Calculated properties

hydroxylated α-Al2O3(0001), with 15.3 bridging OH per nm², then modified (OH replaced by Cl: 15.3 per nm²), recoil ejection of Al2Cl5 from the surface, whole Al2Cl5 group kicked along the outward surface normal, 2 Al–Cl bonds to the surface, group's Al atom 1.71 Å below the topmost atom, 1.37 nm² cell, 0 K; r²SCAN molecular dynamics (remark: not checked against measurements); estimated final outward KE of escaped Al3Cl9 following a recoil of 3.395 eV 0.16 eV
a single N adatom on bare β-Si3N4(0001); r²SCAN+rVV10 (remark: not checked against measurements; a lower site may have been missed; the surface is metastable, as it has a lower form); E_ads (vs. isolated atom, negative = bound) -3.555 eV
reaction 12 ScSi(s) + Sc(Me-amd)3(g) → 7 ScH2(s) + 6 ScN(s) + 12 SiC(s) + 13/2 H2(g), Me-amd: N,N'-dimethylacetamidinate; RPBE//rev-vdW-DF2 (remark: this method missed its lab check, putting depositions too far uphill); reaction energy (electronic) -10.32 eV; ΔrG at 200 °C, pi = 1 bar for every gas -14.07 eV; ΔrG at 300 °C, pi = 1 bar for every gas -14.22 eV; ΔrG at 400 °C, pi = 1 bar for every gas -14.41 eV
α-quartz SiO2 in P3221, S on O's site next to Sn on Si's site, charge -1, spin 1/2, about C1 symmetry, nucleus: O with 2 Si at 1.61 Å, 3.33 Å from the atom with the most spin; r²SCAN on HSE06 geometries; quadrupolar coupling constant χ of oxygen-17 -5.21 MHz; net spin within the atom's Voronoi cell 0.035 electrons
gas-phase reaction CH3CH2NCH2 → C2H5 + CH2N; r²SCAN+rVV10//PBE0-D3(BJ); ΔH_rxn at 298 K 274.1 kJ/mol
the reaction SiH4* + F* → SiH3* + HF* on Si-terminated ZrSi2(021) (axes c < a < b); r²SCAN+rVV10//rev-vdW-DF2 (remark: the same calculation in rev-vdW-DF2 missed its lab check; only an estimate, as no saddle converged); activation energy Ea (reference: reactants adsorbed separately) 1.04 eV
interstitial H in amorphous In-Mg oxide (In:Mg = 5:1), 145-atom sample no. 4, Fermi level at the conduction band minimum, against ½H2; HISS (remark: a learned potential made the glass; not checked against measurements; includes a lasting rearrangement of the glass); formation energy at the energetically preferred site for a hydroxyl beside a pair of trapped electrons, net charge -1 0.04 eV
tetragonal P42/nmc ZrO2 co-doped with La on 6.25% of cation sites and Cl on 3.12% of anion sites, relaxed lattice parameters and positions (zero stress), one Zr30La2O62Cl2 SQS, no configurational averaging; GGA-PBEsol (remark: not checked against measurements; the tetragonal cell is distorted, and is tetragonal only on average); calculated band gap (counting any defect levels) 3.65 eV
adsorbate-free Ir(111) surface, ordered monolayer of C6H6O (R-OH → RO* + ½ H2, R = phenyl), grafting density 5.24 molecules/nm², 2 per simulation cell; optB88-vdW on rev-vdW-DF2 geometries (remark: not checked against measurements; noisy by about 0.05 eV); work function Φ of the uncoated substrate 5.77 eV
pre-reaction complex of the gas-phase protolysis GaF2I + HI → GaFI2 + HF, spin singlet; ωB97X-D3(BJ); entropy relative to the separated reactants at 298 K and 1 bar -111.4 J/(mol K); sum of Hirshfeld charges on the atoms of the first reactant -0.30 e
product complex for the gas-phase abstraction reaction Al(CH3)3 + O → Al(CH2)(CH3)2 + OH, multiplicity = 3; r²SCAN-D4//ωB97X-D3(BJ) (remark: not checked against measurements); ΔH(298 K) relative to separated reactants -267.6 kJ/mol
Cu(cyclo-CCHCHCHCH)* → Cu* + cyclo-CCHCHCHCH* on Cu(111); r²SCAN+rVV10//rev-vdW-DF2 (remark: this method puts whole depositions too far uphill; an adsorbate's ring lies on the surface, and has nearly left its metal); reaction energy relative to isolated adsorbed species, without coadsorbate interactions 0.71 eV